| compound | space group | system | theory | remark | result |
|---|---|---|---|---|---|
| Re | P63/mmc | Mo on Re's site at the I2 stacking fault on (0001) | r²SCAN | not checked against measurements | E_seg at the site nearest the fault plane, negative for binding -0.226 eV |
| Ru in place of one Al atom in the top plane of the Al-terminated RuAl(100) surface | - | - | r2SCAN+rVV10 on rescaled rev-vdW-DF2 geometries | the same calculation in rev-vdW-DF2 missed its lab check on pure metals; magnetic, but relaxed without spin; reference state: magnetic, but relaxed without spin | segregation energy relative to the equivalent site 5.8 Å below the surface (negative if this site is favored) 0.67 eV |